Task: estimate the r2SCAN result for HfSnO4 (#14).
Answer: lattice constant a 5.777 Å, lattice constant b 4.790 Å, lattice constant c 5.762 Å, density 8.128 g/cm³, mean distance to the nearest neighbour 2.064 Å and β of the conventional cell 112.2 °

As measured, undoped Li3PO4 (γ, Pnma) has a band gap of 8.0 eV (single crystal).
Task: estimate the PBE result for a neutral lithium monovacancy (site 1 of 2) in beta-Li3PO4 (32 atoms per supercell).
Answer: calculated widest gap near the Fermi level 5.914 eV and calculated gap between filled and empty levels 0.000 eV

Task: estimate the optB88-vdW result for AlWMo(100) (#107) (6.5 Å slab) (remark: doubtful: it includes the strain energy of another functional's geometry).
Answer: surface energy 2.94 J/m²

Task: estimate the PET-OMat-S (machine-learned potential) result for Al3GaP2As2 (#160) (remark: doubtful: the cell and its end members may not have kept one structure).
Answer: energy of mixing from Al2PAs and Ga2PAs in the R3m structure 4.452 meV/atom

Q: What does PBE give for Mg substituting for Ti in HfTiC2 (R-3m) (1 in 7)?
A: The substitution energy is 4.39 eV.

Task: estimate the SevenNet-0 (machine-learned potential) result for SrLa (#187).
Answer: bulk modulus 18 GPa

Task: estimate the PBE result for ScInCd2Al2O8 (#6) (remark: doubtful).
Answer: hole mass (harmonic mean over directions) 3.393 m_e

Q: What does revPBE give for CdMnTe2(11-20) (#164) (4.1 Å slab)?
A: The ionization energy is 5.04 eV.

Q: What does WC give for Sc2AlGaN4 (#8)?
A: The calculated band gap is 0.97 eV.

Task: estimate the r²SCAN+rVV10 result for a nanosheet of Sn2S3Se (#8) (2L).
Answer: cleavage energy 0.27 J/m²

Experiment gives the (110) surface of GaP (F-43m) an ionisation energy of 5.98 eV (single crystal, (110) face, 1x1 surface).
Q: What does HSE06@PBE give for cubic GaP(110) (7.7 Å slab)?
A: The ionization energy is 5.80 eV.

Task: estimate the LDA result for GaAlAs2(110) (#31) (7.2 Å slab).
Answer: ionization energy 4.55 eV

Task: estimate the PBEsol result for Zn4SSe2Te(11-20) (#156) (10.2 Å slab).
Answer: ionization energy 5.44 eV

Q: What does LDA give for tellurium replacing phosphorus (site 1 of 2) in anti-bixbyite Mg3P2 (1/16 substitution) (remark: doubtful)?
A: The substitution energy is 0.92 eV.

Task: estimate the PBEsol result for TaW2Mo (Cmm2) (remark: without LO-TO splitting).
Answer: highest zone-center phonon 236 cm⁻¹

Q: What does PBE+D3 give for a nanosheet of InOCl (#59) (1 ML)?
A: The ionization energy is 7.73 eV.

Q: What does PET-MAD-S 1.6 (machine-learned potential) give for SnGe7Si4 (#156)?
A: The formation energy is 0.07 eV per atom.

Q: What does HSE06 give for the (010) surface of MgSiP2 (Pna21) (4.0 Å film)?
A: The electron affinity is 4.02 eV.

Task: estimate the PBEsol result for LaYO3(11-20) (#156) (7.6 Å slab).
Answer: surface energy 1.15 J/m²

Task: estimate the r2SCAN result for titanium replacing chromium in CdCr2Se4 spinel (doped with 12.5% titanium).
Answer: net spin moment of the cell 22 μB and largest spin moment on one atom 3.206 μB

Q: What does RPBE give for wurtzite BP(10-10) (16.6 Å slab)?
A: The electron affinity is 4.30 eV.

Experimentally, bulk C (diamond, Fd-3m) has a band gap of 5.5 eV (bulk).
Task: estimate the HSE06@PBE result for C(110) (#227) (3.8 Å thick hydrogen-passivated film).
Answer: calculated band gap 3.58 eV

Task: estimate the r2SCAN result for Ta2O5(010) (#65) (13.1 Å slab).
Answer: ionization energy 5.87 eV

Task: estimate the PBEsol result for Re2RuPtSi2 (#31).
Answer: volume 13.6 Å³ per atom

Q: What does SCAN give for indium replacing cadmium in hexagonal H2CdO2 (ε_biaxial = +1%, strain plane (0001) in the ordered-cell basis, doping level 1/6) (remark: doubtful: it includes the strain energy of another functional's geometry)?
A: The substitution energy is 0.14 eV.

When bulk GeO2 (rutile, P42/mnm) is measured, the band gap is 4.68 eV.
Q: What does PBEsol give for tetragonal GeO2(001) (7.2 Å slab) (remark: doubtful)?
A: The calculated band gap is 0.62 eV.

Q: What does r2SCAN give for indium replacing mercury (site 1 of 3) in Cd3Hg3Se5Te (#156) (doped with 16.7% indium)?
A: The lattice constant a is 4.414 Å, the lattice constant c is 21.79 Å, the mean distance from the doped site to its 4 nearest neighbours is 2.842 Å and the change in volume per atom is 1.123 %.

Q: What does r2SCAN give for Sn3Si (#115)?
A: The calculated band gap is 0.00 eV.

Q: What does PBEsol give for a neutral tin monovacancy in BaCdSnH2 (#156) (40 atoms per supercell)?
A: The mean outward shift of the defect site's first shell of neighbours is 0.658 Å and the largest shift of a host atom is 0.658 Å.

Q: What does PBEsol give for lead replacing indium (site 2 of 4) in In4Ga3AlN8 (#8) (1/8 substitution)?
A: The lattice constant a is 12.38 Å, the lattice constant b is 3.343 Å, the lattice constant c is 11.71 Å, the mean distance from the doped site to its 4 nearest neighbours is 2.254 Å and the change in volume per atom is 1.409 %.

Q: What does revPBE give for B2 CoFe(110) (12.1 Å slab)?
A: The density of states within about 0.2 eV of the Fermi level is 0.564 states/eV per atom, the spin polarisation near the Fermi level is -53.15 % and the largest spin moment on one atom is 2.897 μB.

Q: What does PBE give for Na3Li3Cl4I2(110) (#10) (6.9 Å slab)?
A: The calculated band gap is 4.31 eV.